Calculated properties

Within DFT-r2SCAN, La2Pd2In (Cmmm, #65) is found to have a 400–700 nm absorption cross section per volume of a sphere in water in the small-particle limit of 19 μm²/μm³ and a 700–1350 nm absorption cross section per volume of a sphere in water in the small-particle limit of 6.5 μm²/μm³.
BaVO2(SeO3)F (Pbca, #61) was studied in DFT-r2SCAN, where its heat of formation equals -2.39 eV/atom.
Within DFT-r2SCAN, Nb12InSb3 (Pmmm, #47) is found to have an average Bader volume of Nb of 17.1 Å³, an average Bader volume of In of 20.7 Å³ and an average Bader volume of Sb of 23.3 Å³.
Within DFT-r2SCAN, Sc5RhPd4 (P4/mmm, #123) is found to have a heat of formation of -0.94 eV/atom.
BaEu(OH)2Cl2 (P3m1) was studied in DFT-r2SCAN, where its mean atomic volume equals 20.0 Å^3/atom.
La2MgO2Se2 (P-4m2) was studied in DFT-r2SCAN, where its per-atom electron population of the occupied Se(4p) states equals 5.1 and its centroid of the occupied Se 4p PDOS (E_VBM = 0) equals -1.44 eV.
Within DFT-r2SCAN, BaZnOSe (P3m1) is found to have a heat of formation of -1.95 eV/atom.
Within DFT-r2SCAN, Ca2MnWN4 (Pmn21, #31) is found to have an electron effective mass of 1.90 m_0.